r²SCAN+rVV10 gives an adatom of O on free-standing monolayer WS2 (2H) under 2% biaxial compression a most stable charge state for EF at midgap of 0.00 e.
r²SCAN+rVV10 with HSE06 band edges predicts that Ga-site Cr in zincblende gallium antimonide (remark: an unsure finite-size correction; this method missed its lab check on levels) has a 0–0 transition energy for hole capture starting from charge state -1 of 0.46 eV, a Franck–Condon shift for hole capture at charge -1 of 0.09 eV and a PL band width W(300 K) for hole capture by the -1 state of 0.16 eV.
harmonic transition-state theory on r²SCAN+rVV10//rev-vdW-DF2 gives NH₂* → NH* + H* on Si-terminated tetragonal MoSi₂(112) with 16.9 preadsorbed Si atoms/nm² (1.24 nm² surface supercell) (remark: the same calculation in rev-vdW-DF2 missed its lab check on clean surfaces' barriers; the surface itself rearranges; the layer rearranges into a lower form than its reference; the layer has a lower arrangement that the search missed; may be too fast, as any rise to the separated fragments isn't counted) a log10 of the site-normalized backward rate constant in s⁻¹ at unit coverages, 300 °C of -6.4.
ωB97M-V//ωB97X-D3(BJ) predicts that the gas-phase dissociation Co(SiCl3)(CO)⁺ (rearranged) → Co(SiCl3)⁺ (rearranged) + CO (remark: not checked against measurements; a ground state's spin is unsure) has a fragmentation energy at 0 K of 1.70 eV.